We ran PBEsol on Fe₂Ni₅Pd (I4/mmm) and found that its total magnetic moment per atom is 1.17 μ_B/atom.
When a neutral Ge vacancy (site 4 of 4) in Sn3Ge7 (I-4m2) (30-atom cell, Ge-rich) is calculated with MACE-MPA-0 (machine-learned potential), the formation energy is 0.30 eV.